First-principles data

Q: What does DFT (PBEsol) give for Sr$_2$RuNbO$_6$ (space group P4/mmm, tetragonal)?
A: The density of states within about 0.2 eV of the Fermi level is 0.290 states/eV per atom, the spin polarisation near the Fermi level is -24.75 % and the largest spin moment on one atom is 0.764 μB.

Q: What does DFT (PBE) give for SmNiGa (space group Pnma)?
A: The energy of formation is -0.59 eV/atom.

Task: estimate the r2SCAN meta-GGA result for ZrCu (space group P4/nmm, tetragonal).
Answer: volume 17.3 Å³/atom

Q: What does GFN1-xTB (tight binding) give for Ga$_2$AlPAs$_2$ (space group P3m1, trigonal)?
A: The bulk modulus is 56 GPa.